Calculated properties

| Formula | Space group | System | Method | Solution energy of Cu [eV] | Cu solution enthalpy at saturation [eV] | Relaxation volume of the Cu solute [Å³] | Enthalpy of solution at saturation relative to that from the pure element [eV] |
|---|---|---|---|---|---|---|---|
| Mo5Ta | Cmmm | dilute Cu dopant | r2SCAN | 1.22 | 1.22 | -5.1 | 0.00 |
| Al2Ti5C3 | R-3m | dilute Cu dopant | r2SCAN | 0.73 | 1.04 | -1.9 | 0.30 |